Computed values

hydroxylated m-HfO2(-111) surface with terminal OH, bridging OH and H2O coverages of 2.3, 2.3 and 2.3 nm⁻², surface Hf atom (bonded to 6 O, and to N of the adsorbate; 1.9 Å below the adsorbate-free surface's top heavy atom) beside the adsorbed product of the step O-H* + SiH(NMe2)3 → O-SiH(NMe2)2* + HNMe2, coverage 0.76 per nm²; HSE06 ΔSCF on r2SCAN+rVV10 geometries (remark: its lab check passed, but had no case like this; its calibration, in a metal, may not carry over; the product may have lower forms; less sure for a transition metal in a compound); Hf 4f7/2 BE (vs. E_vac of the adsorbate-free surface, one-point calibration to experiment): 21.04 eV
α-quartz SiO2 (space group P3221), Sn on Si's site next to interstitial H, net spin 1 μB at charge 0 and 0 μB at charge -1; HISS (remark: it has rearranged away from the named sites; the carrier changes its orbital on the way; such barriers missed their lab check, and real ones can be far lower); Marcus barrier for electron capture in charge state 0: 0.62 eV; Marcus barrier height for hole trapping at the defect with charge -1: 1.65 eV